Calculated properties

Ru3Ir (Imm2), (100) surface, 4.0 Å film | PBEsol | WF 4.74 eV
ordered CdAs$_{0.5}$P$_{1.5}$ (C2), neutral phosphorus-on-cadmium antisite defect, 24-site supercell | r2SCAN | average displacement of first-nearest-neighbor atoms away from the defect site -0.038 Å | greatest distance moved by any host atom 0.272 Å
CsRbKCrF6 (F-43m) | PBEsol+U | bulk modulus K 41 GPa
CaNi$_{2}$Si$_{2}$ (100) (I4/mmm), slab thickness = 8.0 Å | LDA (remark: doubtful: it includes the strain energy of another functional's geometry) | surface formation energy 1.67 J m⁻²